First-principles data

- Tl3ScU2Se6 (space group C2/m): r2SCAN+rVV10 energy above hull 20 meV/atom, cohesive energy 4.56 eV/atom, density 7.78 g/cm³, formation energy with spin-orbit coupling -1.220 eV/atom
- Sr-Pd-Zn-Ga compound Sr2Pd3ZnGa4 (space group #115): DFT (r2SCAN) quadrupole coupling size (Zn) 2.76 MHz, highest NQR line (Zn) 0.827 MHz
- zirconium palladium phosphide (Zr3Pd4P3) (space group #62): DFT (r2SCAN) colour CIELAB (L*) 77, colour CIELAB (a*) 0.00, colour CIELAB (b*) 1, colour CIELAB (C*) 1
- Ba-Ni-Rh compound Ba2Ni2Rh (space group #166): r2SCAN+rVV10 unscreened plasma energy of free electrons 2.73 eV, least unscreened plasma energy over polarisations 1.76 eV, lowest plasmon 6.51 eV, plasmonic quality −ε1/ε2 at 633 nm 0.03, sunlight absorbed by an opaque piece 49 %, daylight through a 10 nm film 37 %